## FeNi4Cu3 intermetallic (I4/mmm, no. 139)
r2SCAN results
density of states at the Fermi level: 0.60 per eV per atom

## Ta2Pd3Pt2 intermetallic (C2/m, no. 12)
r2SCAN results
density of states at the Fermi level: 0.45 per eV per atom

## La11Pd4Zn9 intermetallic (Cmmm, no. 65)
r2SCAN results
density of states at the Fermi level: 0.76 per eV per atom

## O1 Te1 U1 (P4/nmm, no. 129)
r2SCAN results
density of states at the Fermi level: 0.23 per eV per atom

## CuP2 (copper phosphide) (C2/c, no. 15)
r2SCAN results
density of states at the Fermi level: 0.36 per eV per atom

## Sc4Mg3Zn (P4/mmm)
r2SCAN results
density of states at the Fermi level: 0.83 per eV per atom

## VCuZn6 (Amm2)
r2SCAN results
density of states at the Fermi level: 0.27 per eV per atom

## WFeCo2 intermetallic (P4/mmm, no. 123)
r2SCAN results
density of states at the Fermi level: 0.31 per eV per atom

## Mg3AgZn2 intermetallic (Cmmm, no. 65)
r2SCAN results
density of states at the Fermi level: 0.27 per eV per atom

## Ce2 Co4 Ge1 P3 (P-4m2, no. 115)
r2SCAN results
density of states at the Fermi level: 0.52 per eV per atom

## Sr2IrP (strontium iridium phosphide) (Amm2, no. 38)
r²SCAN+rVV10 results
density of states at the Fermi level: 0.28 per eV per atom

## ZrTiTe3 (zirconium titanium telluride) (Cmc21, no. 36)
r²SCAN+rVV10 results
density of states at the Fermi level: 0.19 per eV per atom

## Y2Sc3S6 (C2/m)
r2SCAN results
density of states at the Fermi level: 0.42 per eV per atom

## LaFe2Al5 (Immm)
r2SCAN results
density of states at the Fermi level: 0.42 per eV per atom

## Ti5Ge3 (I4/mcm)
r2SCAN results
density of states at the Fermi level: 0.71 per eV per atom

## TaVW14 (Cmmm)
r2SCAN results
density of states at the Fermi level: 0.36 per eV per atom

## Ru5AuAl6 intermetallic (Immm, no. 71)
r2SCAN results
density of states at the Fermi level: 0.31 per eV per atom

## YPd4Ga6 (P-6m2)
r2SCAN results
density of states at the Fermi level: 0.35 per eV per atom

## Ag2TeO4 (Fddd)
r2SCAN results
density of states at the Fermi level: 0.044 per eV per atom

## SrNi4Ge2 (I4/mcm)
r2SCAN results
density of states at the Fermi level: 0.59 per eV per atom

## La3Co2Ga2 (Immm)
r2SCAN results
density of states at the Fermi level: 0.81 per eV per atom

## Y2Rh5SnB2 (yttrium rhodium tin boride) (P4/mbm, no. 127)
r2SCAN results
density of states at the Fermi level: 0.19 per eV per atom

## Sc5RhPt2 (Pbam)
r2SCAN results
density of states at the Fermi level: 0.71 per eV per atom

## LiRhGa5 intermetallic (P4/mmm, no. 123)
r2SCAN results
density of states at the Fermi level: 0.34 per eV per atom